First-principles data

Calculations on an Ir-for-Si substitution (IrSi) in β-Si<sub>3</sub>N<sub>4</sub> (M<sub>tot</sub> = 2 μ_B at q = -1, M<sub>tot</sub> = 1 μ_B at q = -2) with HISS (remark: the spin is unsure; the carrier changes its orbital on the way; such barriers missed their lab check, and real ones can be far lower) yield a Marcus barrier for conduction-band electron capture by the -1 charge state of 0.45 eV.